Calculated properties

Ag₂CuAsSe₄ in I4̄ by PET-MAD-S 1.6 (machine-learned potential) => ΔE_f -0.1 eV/atom
chalcopyrite InGaP2 in I-42d by PBEsol => ΔE_f -0.3 eV/atom